Formula	Symmetry	Case	Method	Remark	Result	lab value
WO$_{3}$	Pm$\bar{3}$m, No. 221	+1.5% biaxial strain in the (110) plane	PBE	doubtful	average electron effective mass 0.24 mₑ	unstrained WO3 (P21/c): electron mass = 0.9 m_e (298 K, approximate value)
Mg2CdZnO4	Pm	+2% biaxial strain in the (001) plane, other dimensions held	PBE0@PBE	-	calculated minimum vertical band gap 3.433 eV	-